Crystal  Symmetry  System  Functional  Remark  Formation energy [eV/atom]
YAgTe2  P-3m1  -  RPA@r2SCAN  -  -1.08
lithium rhodium oxide (Li4RhO4)  I4/m  -  GGA-PBEsol  -  -1.50
InAl2GaSb3As  Pm  -  GGA-PBEsol  -  -0.11
VCu3  P63/mmc  -  GGA-PBEsol  not the ground state  0.20
silver zinc tin sulfide (Ag2ZnSnS4)  P-42m  P-42m order with 33% unlike pairs  LAK  doubtful: it includes the strain energy of another functional's geometry  -0.37
intermetallic SrYMg4Co2  Amm2  -  r²SCAN  doubtful: a missing or small moment may come from starting with too little spin, or none  0.16
barium cadmium oxide (BaCdO2)  P4/mmm  -  MACE-MPA-0 (machine-learned potential)  -  -1.70
intermetallic W4Nb5  P-3m1  -  HSE  -  -0.04
intermetallic CaAuLi3  I4mm  -  SOGGA  -  -0.26
Lu2AsTe  P63/mmc  -  MACE-MPA-0 (machine-learned potential)  -  -1.39
C2H14F4O5TeZr  P-1  -  SevenNet-0+D3(BJ) (machine-learned potential)  -  -1.29
hafnium titanium chromium carbide (Hf2TiCr3C2)  P3m1  -  PET-OMat-S (machine-learned potential)  -  -0.09
intermetallic ZrPdCuTl  F-43m  -  RPA@r2SCAN  -  -0.36
intermetallic La4AgZn2Al  C2  -  r²SCAN  doubtful: it includes the strain energy of another functional's geometry  -0.32
SnCd3Se4  I4/mmm  -  r²SCAN  -  -0.58
intermetallic BaAg5  P6/mmm  -  r²SCAN  -  -0.17
potassium sodium barium bromide (KNaBa2Br6)  R3  -  BLYP  doubtful: it includes the strain energy of another functional's geometry  -2.26
intermetallic TaAgCu  P4/nmm  -  SCAN  doubtful: it includes the strain energy of another functional's geometry  0.07
intermetallic Ni6CuCo  P4/mmm  -  r²SCAN  doubtful: it includes the strain energy of another functional's geometry  0.01
intermetallic La2Ir3CuIn4  P-4m2  -  PET-OMat-S (machine-learned potential)  -  -0.36
intermetallic FePd8  I4/mmm  -  SevenNet-0 (machine-learned potential)  -  -0.03
intermetallic Sc2Hf3Fe  P6_3/mmc  -  HSE  -  0.32
Ti4N3O  Cmmm  -  BLYP  doubtful: it includes the strain energy of another functional's geometry  -2.08
intermetallic Cu3Co2PtNi2  Fmmm  -  GGA-PBEsol  -  0.09